Simulation summary

GGA-PBEsol run on triclinic In5Al2SiSb6 (space group P1, triclinic), far pair (remark: doubtful: the reference from which the result counts may be unsound) finished: pair association energy (negative favors association) = 0.111 eV
GGA-PBEsol run on orthorhombic ordered K0.5Li0.5CuCl2 (space group I222, orthorhombic) finished: mean atomic volume = 23.1 Å3/atom
r²SCAN run on TiMnRhGe, (110) thin film, about 13 Å thick, with Si for the outermost Ge (remark: doubtful) finished: workfunction = 4.46 eV
r²SCAN run on beta-Cr2N (space group P-31m), Mn substituting for Cr, 1 in 18 (remark: doubtful: the cells may be in different spin or electronic states, so their differences needn't come from the stated change) finished: DOS near E_F (about ±0.4 eV) = 0.602 states/eV per atom, net spin magnetisation per cell = 4.766 μ_B
BEEF-vdW run on LaAl4 (space group I4/mmm), neutral Al vacancy (4-fold site), 25-atom cell, La-rich finished: E_f = 0.07 eV
HSE run on orthorhombic VW4Ge2Si8 (space group Fmm2, orthorhombic), neutral vanadium-on-Ge antisite defect, 45-atom cell finished: DOS near E_F (about ±0.4 eV) = 0.180 states/eV per atom
rVV10 run on monoclinic Pd2GeO6 (space group C2/m, monoclinic) finished: minimum optical phonon frequency ω_min at the Γ point (imaginary modes negative) = 123.2 cm^-1
HSE run on monoclinic Fe3RuP4 (space group C2, monoclinic) finished: aggregate compressional wave velocity V_P = 6.763 km s⁻¹, shear sound speed (polycrystalline) = 3.427 km s⁻¹, Debye temperature from elastic constants = 503.2 K
GGA-PBEsol run on A15 Mo3Pt, W_Mo, 1 in 24 finished: substitution energy E_sub = 0.13 eV
r²SCAN run on tetragonal CaIn2Bi (space group P4/mmm, tetragonal), Ca_i^0, 32-atom cell, from the pure elements (remark: doubtful) finished: E_f = 0.18 eV
LDA run on Cu3PSe4 (space group Pmn21), Ti substituting for Cu (site 1 of 2), 1 in 12 finished: calculated energy gap between occupied and unoccupied states = 0.000 eV
r²SCAN+D3(BJ) run on BiTeSe4 (space group P2/m) finished: mean atomic volume = 27.6 Å3/atom